{"formula": "Mo2WAl", "sg": "P4/mmm, tetragonal", "xc": "optPBE-vdW", "elastic constant C13 [GPa]": 181.7, "elastic constant C33 [GPa]": 306.7, "elastic constant C44 [GPa]": 81.79, "Poisson's ratio (Hill average)": 0.345, "longitudinal speed of sound in a polycrystal [km/s]": 5.471, "transverse speed of sound in a polycrystal [km/s]": 2.660}